Simulation summary

Task: estimate the DFT-PBE result for a two-dimensional crystal of Hf6S10SeTe (+3% biaxial strain in its plane).
Answer: E_vac − E_CBM 4.91 eV

Q: What does WC give for a two-dimensional crystal of CdI2 (+2.25% biaxial strain in its plane)?
A: The E_vac − E_CBM is 3.81 eV.